Calculated properties

[DFT (PBEsol)] Cs2KRbTe6 (Cm): mean atomic volume = 40.3 Å³ per atom